DFT results

Within HSE06, an O vacancy in a stack of amorphous HfO2 between TiN(001) electrodes with 5.2 more O per nm² (2.1 Å from the electrode's outer plane at interface 1, at a site bonded to 1 Hf + 1 Ti, 8.6×10¹³ per cm²) (remark: one site in one model; not checked against measurements) is found to have an E$_f$(E$_F$,electrode) relative to molecular O$_2$ of 3.33 eV, an E(O in the electrode on an inner N site, that N displaced towards or into the interface) − E(O at this site) of 4.00 eV and a segregation energy of this site's O to the nearer interface (negative = segregation favored) of 1.78 eV.
Within r2SCAN, La_Hf in TiN(111)/o-Hf$_{0.5}$Zr$_{0.5}$O$_2$/TiN(111) (O excess of 5.6 nm⁻²) (2.8 Å from the electrode's outer plane at interface 1, at a site bonded to 7 O, 6.3×10¹³ per cm²) (remark: one site in one model; not checked against measurements) is found to have a formation energy E$_{form}$ at the metal electrode's Fermi level (chemical potentials from dhcp La and hcp Hf) of -0.64 eV.
interstitial O in a stack of monoclinic ZrO$_2$(010) sandwiched between TiN(001) electrodes (monoclinic ZrO$_2$ side of interface 2, 9.2 Å from the outer electrode plane, sheet density 9.2×10¹³ cm⁻²) was studied in HSE06 (remark: one site in one model; the defect moves or rebonds away from this site; includes a wider rearrangement of the stack; a lone defect's would differ; only one void was searched; not checked against measurements), where its E$_f$(E$_F$,electrode) relative to molecular O$_2$ equals -3.66 eV.